Simulation summary

transition-state theory on r²SCAN+rVV10 (no better than guessing on published processes) run on Si(100)-(2×1):H with one H per dimer atom versus amorphous SiO2 with 4.1 OH nm⁻², initial uptake of tricarbonyl(trimethylenemethane)ruthenium after the inhibitor trimethoxy(propyl)silane (100 Pa; a layer with a one-molecule gap in each cell wherever it stays), p_precursor = 10 Pa (remark: this method missed its lab check on sticking probabilities; first steps on ideal surfaces, not a film's selectivity; one patch of a glass that a learned potential made; the reference surface relaxed to a lower form; the slab has a lower form; this approach missed its lab check on selectivity; uptake on H-terminated Si is rough) finished: log₁₀[r_uptake(H-terminated Si)/r_uptake(SiO2)] at 150 °C = -10.1